RPBE against the same structure relaxed again run on HfNiAs [R3m], compare: structure finished: ΔE (RPBE) relative to the lower-lying structure in the trial report = 67 meV atom⁻¹